Calculations on Zn- and W-codoped o-Hf₀.₅Zr₀.₅O₂ (Pca2₁), Zn at 6.25% and W at 6.25% of the cation sublattice (no applied stress, one quasirandom Hf₁₄Zr₁₄Zn₂W₂O₆₄ supercell, single-domain homogeneous reversal by way of the T phase (P4_2/nmc)) with DFT-LDA (remark: the same calculation in r2SCAN+rVV10 missed its lab check; real films switch at far lower fields) yield an ideal coercive field from the steepest point of the switching energy profile, forward of 9.2 MV/cm and an intrinsic coercive field from the maximum slope of the switching path, backward of 12.3 MV/cm. Calculations on polar o-ZrO₂ with 3.12% of the cations replaced by Be and 1.56% of the O sites left vacant as compensation ((001) layer under equibiaxial strain of 0%, one Zr₃₁BeO₆₃ special quasi-random cell, domain-wall-free polarization reversal through the tetragonal phase) with DFT-LDA (remark: the same calculation in r2SCAN+rVV10 missed its lab check; real films switch at far lower fields) yield an ideal coercive field from the steepest point of the switching energy profile, forward of 7.4 MV/cm and an intrinsic coercive field from the maximum slope of the switching path, backward of 14.7 MV/cm. Calculations on Ti-doped wurtzite Zn₀.₆₇Mg₀.₃₃O with Ti on 4.17% of cation sites and charge-compensating vacancies on 4.17% of cation sites (zero external stress, single Zn₂₈Mg₁₆Ti₂O₄₈ SQS cell, concerted ferroelectric switching via layered hexagonal geometry) with DFT-LDA (remark: the same calculation in r2SCAN+rVV10 missed its lab check; real films switch at far lower fields) yield an ideal coercive field from the steepest point of the switching energy profile, forward of 3.6 MV/cm and an intrinsic coercive field from the maximum slope of the switching path, backward of 6.0 MV/cm. With DFT (r2SCAN), we obtain for wurtzite AlN with Be on 4.17% of the cation sites and Si on 4.17% of the cation sites (stress-free, one quasi-random Al44Be2Si2N48 cell, uniform polarization reversal through the layered hexagonal structure) (remark: the same calculation in r2SCAN+rVV10 missed its lab check; real films switch at far lower fields) an ideal coercive field from the steepest point of the switching energy profile, forward of 32.8 MV/cm and an intrinsic coercive field from the maximum slope of the switching path, backward of 33.1 MV/cm. Calculations on polar orthorhombic (Pca21) Hf0.5Zr0.5O2 with Si on 3.12% of the cation sites and Ce on 3.12% of the cation sites (stress-free, one quasi-random Hf15Zr15SiCeO64 cell, uniform polarization reversal through the tetragonal structure) with DFT (PBEsol) (remark: the same calculation in r2SCAN+rVV10 missed its lab check; the tetragonal structure is distorted; real films switch at far lower fields) yield an ideal coercive field from the steepest point of the switching energy profile, forward of 11.4 MV/cm and an intrinsic coercive field from the maximum slope of the switching path, backward of 8.9 MV/cm. With r2SCAN+rVV10, we obtain for GaN (wurtzite), Ca content 25% and Ge content 25% of cation sites (zero external stress, single Ga₂₄Ca₁₂Ge₁₂N₄₈ SQS cell, concerted ferroelectric switching via layered hexagonal geometry) (remark: this method missed its lab check; real films switch at far lower fields) an ideal coercive field from the steepest point of the switching energy profile, forward of 35.8 MV/cm and an intrinsic coercive field from the maximum slope of the switching path, backward of 36.8 MV/cm. Calculations on Al,Gd-codoped polar orthorhombic (Pca2_1) Hf₀.₅Zr₀.₅O₂ with Al on 3.12% and Gd on 3.12% of the cation sites and compensating vacancies on 1.56% of the O sites (σ = 0, Hf₁₅Zr₁₅AlGdO₆₃ SQS (one configuration), homogeneous P reversal through Pbcm, O anions traversing the metal planes) with DFT-LDA (remark: the same calculation in r2SCAN+rVV10 missed its lab check; real films switch at far lower fields) yield an ideal coercive field from the steepest point of the switching energy profile, forward of 14.9 MV/cm and an intrinsic coercive field from the maximum slope of the switching path, backward of 14.5 MV/cm. With r2SCAN+rVV10, we obtain for polar Pca2₁ Hf₀.₅Zr₀.₅O₂ with anion-site N at 3.12% and charge-compensating O vacancies at 1.56% of the O sites ((001) thin film, in-plane biaxial strain -2%, one Hf₁₆Zr₁₆O₆₁N₂ quasirandom supercell, homogeneous ferroelectric switching along the polar/spacer layer-exchange path) (remark: this method missed its lab check; real films switch at far lower fields) an ideal coercive field from the steepest point of the switching energy profile, forward of 12.4 MV/cm and an intrinsic coercive field from the maximum slope of the switching path, backward of 9.0 MV/cm. Calculations on wurtzite Al0.75Sc0.25N with Ca on 8.33% of the cation sites and Hf on 8.33% of the cation sites (stress-free, one quasi-random Al28Sc12Hf4Ca4N48 cell, uniform polarization reversal through the layered hexagonal structure) with DFT (PBEsol) (remark: the same calculation in r2SCAN+rVV10 missed its lab check; real films switch at far lower fields) yield an ideal coercive field from the steepest point of the switching energy profile, forward of 7.9 MV/cm and an intrinsic coercive field from the maximum slope of the switching path, backward of 7.0 MV/cm. Calculations on La-doped wurtzite ZnO with La on 4.17% of cation sites and charge-compensating vacancies on 2.08% of cation sites (zero external stress, single Zn₄₅La₂O₄₈ SQS cell, concerted ferroelectric switching via layered hexagonal geometry) with DFT (r2SCAN) (remark: the same calculation in r2SCAN+rVV10 missed its lab check; real films switch at far lower fields) yield an ideal coercive field from the steepest point of the switching energy profile, forward of 18.9 MV/cm and an intrinsic coercive field from the maximum slope of the switching path, backward of 20.2 MV/cm. Calculations on polar orthorhombic (Pca21) HfO2 with Mg on 3.12% of the cation sites and compensating vacancies on 1.56% of the O sites ((001) film at +2% biaxial strain, one quasi-random Hf31MgO63 cell, uniform polarization reversal with oxygen crossing the cation planes, through Pbcm) with DFT-LDA (remark: the same calculation in r2SCAN+rVV10 missed its lab check; real films switch at far lower fields) yield an ideal coercive field from the steepest point of the switching energy profile, forward of 16.8 MV/cm and an intrinsic coercive field from the maximum slope of the switching path, backward of 16.9 MV/cm. With r2SCAN+rVV10, we obtain for ZnO (wurtzite), Li content 8.33% and Sc content 8.33% of cation sites (zero external stress, single Zn₄₀Li₄Sc₄O₄₈ SQS cell, concerted ferroelectric switching via layered hexagonal geometry) (remark: this method missed its lab check; real films switch at far lower fields) an ideal coercive field from the steepest point of the switching energy profile, forward of 9.2 MV/cm and an intrinsic coercive field from the maximum slope of the switching path, backward of 8.3 MV/cm. With DFT-LDA, we obtain for polar orthorhombic Hf₀.₅Zr₀.₅O₂ (space group 29) with a cation-site Ti fraction of 12.5% ((001) film, +2% biaxial strain, Hf₁₄Zr₁₄Ti₄O₆₄ SQS cell, homogeneous polarization switching via Pbcm with O crossing the cation planes) (remark: the same calculation in r2SCAN+rVV10 missed its lab check; real films switch at far lower fields) an ideal coercive field from the steepest point of the switching energy profile, forward of 13.9 MV/cm and an intrinsic coercive field from the maximum slope of the switching path, backward of 14.0 MV/cm. Calculations on Pca21 ZrO₂ with N replacing 1.56% of the anions and Cl replacing 1.56% of the anions (σ = 0, Zr₃₂O₆₂NCl cell, uniform +P → tetragonal → −P switching) with DFT (r2SCAN) (remark: the same calculation in r2SCAN+rVV10 missed its lab check; real films switch at far lower fields) yield an ideal coercive field from the steepest point of the switching energy profile, forward of 10.0 MV/cm and an intrinsic coercive field from the maximum slope of the switching path, backward of 9.3 MV/cm. With DFT (PBEsol), we obtain for polar o-ZrO₂ with 6.25% of the cations replaced by La and 1.56% of the O sites left vacant as compensation ((111) layer under equibiaxial strain of -1%, one Zr₃₀La₂O₆₃ special quasi-random cell, domain-wall-free polarization reversal through the tetragonal phase) (remark: the same calculation in r2SCAN+rVV10 missed its lab check; real films switch at far lower fields) an ideal coercive field from the steepest point of the switching energy profile, forward of 8.4 MV/cm and an intrinsic coercive field from the maximum slope of the switching path, backward of 2.9 MV/cm. With DFT (PBEsol), we obtain for polar orthorhombic (Pca21) ZrO2 with La on 6.25% of the cation sites and W on 3.12% of the cation sites (stress-free, one quasi-random Zr29La2WO64 cell, uniform polarization reversal with the polar and spacer layers swapping roles) (remark: the same calculation in r2SCAN+rVV10 missed its lab check; real films switch at far lower fields) an ideal coercive field from the steepest point of the switching energy profile, forward of 6.3 MV/cm and an intrinsic coercive field from the maximum slope of the switching path, backward of 7.3 MV/cm. Calculations on w-Al₀.₇₅Sc₀.₂₅N:(Si,C) with Si substituting 8.33% of cations and C substituting 8.33% of anions (zero external stress, single Al₃₂Sc₁₂Si₄C₄N₄₄ SQS cell, concerted ferroelectric switching via layered hexagonal geometry) with DFT-LDA (remark: the same calculation in r2SCAN+rVV10 missed its lab check; real films switch at far lower fields) yield an ideal coercive field from the steepest point of the switching energy profile, forward of 14.4 MV/cm and an intrinsic coercive field from the maximum slope of the switching path, backward of 13.5 MV/cm. Calculations on polar orthorhombic (Pca21) Hf₀.₅Zr₀.₅O₂ with S on 6.25% of the anion sites (stress-free, one SQS (Hf₁₆Zr₁₆O₆₀S₄), homogeneous switching, polar layers become spacers and spacers become polar) with DFT (PBEsol) (remark: the same calculation in r2SCAN+rVV10 missed its lab check; real films switch at far lower fields) yield an ideal coercive field from the steepest point of the switching energy profile, forward of 20.5 MV/cm and an intrinsic coercive field from the maximum slope of the switching path, backward of 8.1 MV/cm. Calculations on AlN (wurtzite), In content 8.33% and Lu content 8.33% of cation sites (zero external stress, single Al₄₀In₄Lu₄N₄₈ SQS cell, concerted ferroelectric switching via layered hexagonal geometry) with r2SCAN+rVV10 (remark: this method missed its lab check; real films switch at far lower fields) yield an ideal coercive field from the steepest point of the switching energy profile, forward of 30.8 MV/cm and an intrinsic coercive field from the maximum slope of the switching path, backward of 30.0 MV/cm. Calculations on wurtzite AlN with Zn on 16.7% of the cation sites and Ti on 16.7% of the cation sites ((0001) film at +2% biaxial strain, one quasi-random Al32Zn8Ti8N48 cell, uniform polarization reversal through the layered hexagonal structure) with DFT (PBEsol) (remark: the same calculation in r2SCAN+rVV10 missed its lab check; real films switch at far lower fields) yield an ideal coercive field from the steepest point of the switching energy profile, forward of 17.2 MV/cm and an intrinsic coercive field from the maximum slope of the switching path, backward of 16.7 MV/cm. With DFT-LDA, we obtain for polar o-HfO₂ with 6.25% of the cations replaced by Lu and 1.56% of the O sites left vacant as compensation ((111) film, 0% biaxial strain, Hf₃₀Lu₂O₆₃ SQS cell, homogeneous polarization switching via Pbcm with O crossing the cation planes) (remark: the same calculation in r2SCAN+rVV10 missed its lab check; real films switch at far lower fields) an ideal coercive field from the steepest point of the switching energy profile, forward of 20.5 MV/cm and an intrinsic coercive field from the maximum slope of the switching path, backward of 19.4 MV/cm. Calculations on polar Pca2₁ ZrO₂ with anion-site N at 3.12% and charge-compensating O vacancies at 1.56% of the O sites (Zr₃₂O₆₁N₂ supercell of a (111) film at +2% biaxial strain, uniform switching path through the tetragonal structure) with r2SCAN+rVV10 (remark: this method missed its lab check; probably an upper bound; the tetragonal structure is distorted; real films switch at far lower fields) yield an ideal coercive field from the steepest point of the switching energy profile, forward of 6.7 MV/cm and an intrinsic coercive field from the maximum slope of the switching path, backward of 4.4 MV/cm. With DFT-LDA, we obtain for O-deficient orthorhombic Pca2_1 Hf₀.₅Zr₀.₅O₂ with uncompensated vacancies on 3.12% of the O sites ((111) film, 0% biaxial strain, Hf₁₆Zr₁₆O₆₂ SQS cell, homogeneous polarization switching via Pbcm with O crossing the cation planes) (remark: the same calculation in r2SCAN+rVV10 missed its lab check; real films switch at far lower fields) an ideal coercive field from the steepest point of the switching energy profile, forward of 15.1 MV/cm and an intrinsic coercive field from the maximum slope of the switching path, backward of 15.3 MV/cm. Calculations on Al₀.₇₅Sc₀.₂₅N (wurtzite), Ca content 4.17% and Si content 4.17% of cation sites (zero external stress, single Al₃₂Sc₁₂Si₂Ca₂N₄₈ SQS cell, concerted ferroelectric switching via layered hexagonal geometry) with DFT (r2SCAN) (remark: the same calculation in r2SCAN+rVV10 missed its lab check; real films switch at far lower fields) yield an ideal coercive field from the steepest point of the switching energy profile, forward of 20.7 MV/cm and an intrinsic coercive field from the maximum slope of the switching path, backward of 18.3 MV/cm.